First-principles data

tetragonal ordered Mg0.9375Zn0.0625O (P4/mmm, No. 123) was studied in DFT (r2SCAN), where its electron band mass equals 0.38 mₑ.

Within r2SCAN+rVV10, RbNa2InBr6 (R3) is found to have an electron band mass of 0.79 mₑ.

monoclinic Bi2CuPdO6 (P2_1/c, No. 14) was studied in DFT (r2SCAN), where its electron band mass equals 1.50 mₑ.

monoclinic PbThF6 (P2/c, No. 13) was studied in r2SCAN+rVV10, where its electron band mass equals 1.60 mₑ.

Within r2SCAN+rVV10, monoclinic PbIn2I2Br2 (C2/m, No. 12) is found to have an electron band mass of 0.53 mₑ.

C19H16N2OS (P1) was studied in r2SCAN+rVV10, where its electron band mass equals 4.00 mₑ.

Within r2SCAN+rVV10, tetragonal BaAu2Br8 (I422, No. 97) is found to have an electron band mass of 0.64 mₑ.

KTl2UI6 (R3) was studied in r2SCAN+U, where its electron band mass equals 2.80 mₑ.